[PBE+U] TiZrSr2O6 [No. 123]: computed energy band gap = 2.72 eV
[HSE06@PBE] niobium(V) oxide [No. 59], (010) face, 12.9 Å film: computed energy band gap = 3.32 eV [measured: bulk Nb2O5 (amorphous): band gap = 3.4 eV]
[r2SCAN meta-GGA] lithium thiophosphate [No. 121]: computed energy band gap = 3.27 eV
[r2SCAN+D3(BJ)-ATM] Sn3ZnO4 [No. 107], 2D slab, 3 layers: computed energy band gap = 1.49 eV